DFT results

ZrTa7 (P4/mmm, tetragonal) / r2SCAN (remark: without LO-TO splitting) / ω_max(Γ): 186 cm-1
HfTa2NbC4 (P4/mmm) / PBEsol (remark: without LO-TO splitting) / ω_max(Γ): 640 cm-1
In2B2N2SbAs (Cm, monoclinic) / PBEsol (remark: without LO-TO splitting) / ω_max(Γ): 878 cm-1
Cd2Zn3S2Se3 (Imm2) / PBEsol (remark: without LO-TO splitting) / ω_max(Γ): 297 cm-1
SnNbAsO6 (P312, trigonal) / HISS (remark: without LO-TO splitting) / ω_max(Γ): 812 cm-1
Y2Ir2Cu (Immm, orthorhombic) / PET-OMat-S (machine-learned potential) (remark: without LO-TO splitting) / ω_max(Γ): 209 cm-1
phi-AgIn2 (I4/mcm), at 0.5 GPa / HISS (remark: without LO-TO splitting) / ω_max(Γ): 185 cm-1
germanium diselenide (GeSe2) (I4/mcm, tetragonal), in the PbSe2 lattice / PBEsol (remark: doubtful: differences from other cells or methods may come from unequal k-meshes, smearings or other settings; without LO-TO splitting) / ω_max(Γ): 227 cm-1
ThSeF2 (Pmmn) / SevenNet-0+D3(BJ) (machine-learned potential) (remark: without LO-TO splitting) / ω_max(Γ): 375 cm-1
bismuth tetroxide (BiO2) (C2/c, monoclinic), uniaxially strained by -0.8% along [100] / PET-OMat-S (machine-learned potential) (remark: without LO-TO splitting) / ω_max(Γ): 630 cm-1
V7Cr (I4/mmm, tetragonal), +3% biaxial strain parallel to (001) / HSE06 (remark: without LO-TO splitting) / ω_max(Γ): 313 cm-1
Zn2SSe (I-42d, tetragonal), +1% biaxial strain parallel to (110) / r2SCAN (remark: without LO-TO splitting) / ω_max(Γ): 306 cm-1
In2GaAl2As5 (I-4m2) / r2SCAN (remark: without LO-TO splitting) / ω_max(Γ): 374 cm-1
In3Ga3SeS2Te3 (P1) / r2SCAN+D3(BJ) (remark: without LO-TO splitting) / ω_max(Γ): 303 cm-1
Ag5Al (P4/mmm), at 6 GPa / EAM (force field) (remark: without LO-TO splitting) / ω_max(Γ): 279 cm-1
MnNiIrPt (Pmmm, orthorhombic), in the VNiIrPt lattice / HSE06 (remark: doubtful; without LO-TO splitting) / ω_max(Γ): 269 cm-1
In2Sb2S3Te3 (R-3m), on the lattice of Bi2Sb2S3Te3 / rVV10 (remark: without LO-TO splitting) / ω_max(Γ): 204 cm-1
CdZn5Se3Te3 (P3m1, trigonal) / Stillinger-Weber (force field) (remark: without LO-TO splitting) / ω_max(Γ): 316 cm-1
Ca4O3S (I-42m, tetragonal), under 12 GPa pressure / r2SCAN (remark: without LO-TO splitting) / ω_max(Γ): 490 cm-1
stannite-type Cu2HgSnTe4 / PET-OMAD-S (machine-learned potential) (remark: without LO-TO splitting) / ω_max(Γ): 180 cm-1
Rb3K3OSe2 (Fmm2, orthorhombic), in the Rb3K3OTe2 lattice / r2SCAN+D3(BJ)-ATM (remark: without LO-TO splitting) / ω_max(Γ): 329 cm-1
L12 VRh3, uniaxially strained by -1.2% along [001] / PET-MAD-S 1.6 (machine-learned potential) (remark: without LO-TO splitting) / ω_max(Γ): 241 cm-1
calcium orthostannate (Ca2SnO4) (Pbam, orthorhombic), -1.5% biaxial strain parallel to (001) / rigid-ion Morse (force field) (remark: without LO-TO splitting) / ω_max(Γ): 742 cm-1
TaIrGe (F-43m), +1% biaxial strain in the (110) plane / r2SCAN (remark: without LO-TO splitting) / ω_max(Γ): 208 cm-1